Calculated properties

Crystal, System, Theory, Remark, "E_rem, lowest value among the sites found, any ligands sourced from the surface [eV]"
O/InP(110) with 0.7 O atoms nm⁻² adsorbed on the originally clean surface, "removal of one surface atom as InO(g), periodic surface cell, 1.47 nm² in area", r2SCAN+rVV10, "not checked against measurements; an upper bound; this coverage is unstable against its neighbours, or a lower structure was missed", 5.73
"Cl-covered Au(111) at a coverage of 3.4 Cl atoms/nm², starting from the clean surface", "removal of one surface atom as AuCl3(g), periodic surface cell, 0.87 nm² in area", r2SCAN+rVV10, not checked against measurements; an upper bound, 4.95